First-principles data

| formula | symmetry | system | functional | result | expt. |
|---|---|---|---|---|---|
| rock-salt YbS | Fm-3m | - | HSE06 | computed band gap 0.9 eV | optical gap 0.98 eV (optical spectroscopy) |
| TaMoS4 | #187 | +3.6% biaxial strain in the (0001) plane, other dimensions held | RPBE | density of states within about 0.2 eV of the Fermi level 0.408 states/eV per atom | - |